[r2SCAN meta-GGA] Rb2SrCr2O8 in R-3m, (01-12) surface, ending in O over Rb: occupied surface-state level above the bulk VBM = 0.65 eV, mean in-plane tensile surface stress = 0.7 N/m
[r²SCAN+rVV10] Ca4MgSe5 in R-3m, (10-14) surface, ending in Se (out of CaSe) over Ca (out of CaSe), Se (out of CaSe), Ca (out of CaSe) and MgSe: occupied surface-state level above the bulk VBM = 1.24 eV, mean in-plane tensile surface stress = -0.1 N/m